DFT results

vapor-phase oxidative addition (OA) step CoCl2 + CH3CH2I → Co(C2H5)Cl2I | ωB97X-D3(BJ) (remark: spin-contaminated; a ground state's spin is unsure) | partial charge on the product's cobalt atom (Hirshfeld scheme): 0.22 e